Al5As3SeS2 [Pmc21] by r²SCAN+rVV10 -> ΔHf -0.8 eV atom⁻¹
rhombohedral Ag5Sr3 [R-3m] by r²SCAN+rVV10 -> elastic shear modulus 14 GPa, Young's modulus (Y) 38 GPa
α-VAgO3 by DFT-r2SCAN -> total magnetic moment per atom 0.0 μ_B/atom
CaZr2WO8 [I-42m] by DFT-r2SCAN -> total magnetic moment per atom 0.0 μ_B/atom
monoclinic ZnMgPN3 [Cc] by r²SCAN+rVV10 -> ΔHf -0.9 eV atom⁻¹
rhombohedral Zn6BiIO12 [R-3] by DFT-HSE06 -> theoretical Eg (direct) 2.69 eV, theoretical band gap with SOC 2.39 eV
cubic GaCu3Mg2 [P4132] by DFT-r2SCAN -> compression modulus 101 GPa
rhombohedral Al7ScO12 [R3] by DFT-r2SCAN -> ρ_calc 3.99 g/cm^3, formation energy with respect to competing phases 40 meV per atom, cohesive energy 6.50 eV atom⁻¹
zinc-blende KCl by r²SCAN+rVV10 -> theoretical E_gap 5.2 eV; vs experiment: KCl (Fm-3m): band gap = 8.7 eV (single crystal, direct)
Cu6GaGe [P4/mmm], (112) surface by RPBE (remark: on (112), next to Cu) -> dissociative adsorption barrier of gas-phase H2 (RPBE) 1.01 eV, RPBE transition-state energy for H2 dissociation 1.01 eV, RPBE energy of H2 fragments coadsorbed on neighboring sites -0.10 eV
rhombohedral TaSn2GaO6 [R3] by DFT-r2SCAN -> total magnetic moment per atom 0.0 μ_B/atom
orthorhombic Be4Zn3O7 [Cmc21] by DFT-r2SCAN -> elastic shear modulus 90 GPa, Young's modulus (Y) 234 GPa